First-principles data

crystal & case & method & remark & ¹⁷O quadrupolar coupling constant C_Q [MHz] \\
\hline
amorphous InGaZnO4 (cooled at 3 K/ps) & O atom (bonded to 1 In, 1 Ga and 1 Zn; 2.66 Å from the defect) at an O vacancy holding one H (charge -1; as H on metal; the missing O was bonded to 2 Ga and 1 Zn; nearest metals Zn at 1.4 Å, Ga at 1.4 Å, Ga at 2.0 Å, Zn at 3.4 Å and Zn at 3.7 Å) & HSE06 on r²SCAN geometries & such values missed their lab check; a learned potential made the glass; it may ionize in a larger cell; metals trap two of the electrons, and in HSE06 such forms are almost never as stable as charge +1 & 5.45 \\